- bare amorphous HfO2 substrate, Cl atom (bonded to Hf of the surface) of reacted HCl (split into Cl (on Hf) and H (on O)), coverage 0.84 per nm²: HSE06 ΔSCF on r2SCAN+rVV10 geometries (remark: its lab check passed, but had no case like this; one small patch, and a learned potential made the glass; other products may be lower) EB(Cl 2p3/2) (adsorbate-free surface E_vac = 0, calibrated to one experimental line) 203.61 eV